* Sr2CdO3 (Immm): MACE-MPA-0 (machine-learned potential) shear modulus (Hill average) 38.71 GPa, Young's modulus (Hill average) 99.77 GPa, Poisson's ratio (Hill average) 0.289, longitudinal speed of sound in a polycrystal 4.869 km/s, transverse speed of sound in a polycrystal 2.654 km/s, elastic Debye temperature 343.4 K
* Ni₅Mn (100) surface (Cmmm), 3.5 Å thick: PBEsol+DMFT largest lasting moment of a d shell in the paramagnet 4.009 μB, largest instantaneous moment of a d shell 4.077 μB